Simulation summary

formula & symmetry & system & theory & carbon-13 contact hyperfine coupling [MHz] & dipolar ¹³C hyperfine coupling constant T (A∥ = a$_{iso}$ + 2T) [MHz] & Voronoi atomic spin population ρ [electrons] \\
\hline
diamond (carbon) & - & Nb on a lattice site (NbC), charge -1, spin 1, about Td symmetry, nucleus: C with 4 C at 1.52 to 1.54 Å, 5.07 Å from the atom with the most spin, mean of 12 alike & HSE06 hybrid DFT & 1.37 & 0.10 & 0.001 \\
3C-SiC & F-43m & Pt on Si's site, 3C polytype, charge -1, spin 3/2, about Td symmetry, nucleus: C with 4 Si at 1.89 Å, 5.66 Å from the atom with the most spin, mean of 12 alike & PBEsol on HSE06 geometries & 1.44 & 0.10 & 0.002 \\